Simulation summary

We ran DFT-r2SCAN on Sb substituting for Te (next to 2 Y) in Ba2YInTe5 in P21 (1 in 20) and found that its total spin moment per cell is 1 Bohr magnetons and its largest on-site spin moment is 0.355 Bohr magnetons.

We ran DFT-PBE on the (010) surface of CoWP in Pnma (7.5 Å film) and found that its average nearest-neighbor distance is 2.293 Å, its separation of the film's two opposite outermost atomic planes is 5.822 Å and its shortest interatomic distance d_min is 2.207 Å.